Computed values

Q: What does DFT-r2SCAN give for MgPdZn3 in P21/m?
A: The nearest neighbours (Zn–Zn) is 2.48 Å, the nearest neighbours (Pd–Zn) is 2.51 Å and the nearest neighbours (Mg–Pd) is 2.76 Å.

Task: estimate the r2SCAN+U result for Ba2MnPoO6 in Fm-3m.
Answer: nearest neighbours (Mn–O) 1.95 Å, nearest neighbours (Po–O) 2.19 Å and nearest neighbours (Ba–O) 2.93 Å